Computed values

Within HSE06+D3, hafnium dichloride (No. 160) is found to have an E$_{form}$ of -1.79 eV/atom.
Within HSE06, Ba$_2$TbWO$_6$ (No. 225) (remark: 4f levels left out) is found to have a calculated minimum direct band gap of 1.03 eV.
Within r²SCAN, Ag$_2$GeS$_3$ (No. 14) is found to have an E$_{form}$ of -0.29 eV/atom. Experiment gives Ag2GeS3 (Cmc21) a formation enthalpy of -198 kJ/mol (298 K, EMF).
Within r2SCAN+rVV10, an arsenic pentaselenide(100) slab (No. 43) is found to have a γ$_{surf}$ of 0.32 J/m^2.
Na5YO4 (Immm) was studied in HSE06, where its net magnetization equals 0.00 μB/atom.
Ni4Ir (I4/m) was studied in r²SCAN, where its shear modulus μ equals 106 GPa and its E equals 276 GPa.
nickel orthotellurate (No. 206) (temperature: 300) was studied in Boltzmann equation in PET-OMat, on a structure that the potential relaxed and DFT didn't, where its orientationally averaged κ$_{ph}$ at T = 300 K from the BTE with MLIP force constants equals 5.62 W m⁻¹ K⁻¹, its κ$_L$ along the highest-κ$_L$ direction (BTE, MLIP, 300 K) equals 5.62 W m⁻¹ K⁻¹, its κ$_L$ along the lowest-κ direction at 300 K (MLIP, BTE) equals 5.62 W m⁻¹ K⁻¹, its MLIP-based Boltzmann-transport lattice thermal conductivity anisotropy (highest/lowest direction) at 300 K equals 1.00, its average lattice thermal conductivity without isotope scattering at 300 K from the Boltzmann transport equation with a machine-learned interatomic potential equals 5.64 W m⁻¹ K⁻¹ and its mean frequency-normalised phonon linewidth at 300 K from MLIP-based Boltzmann transport equals 2.88 %.
antifluorite rubidium telluride (No. 225) was studied in HSEsol, where its static ε$_r$ equals 5.6.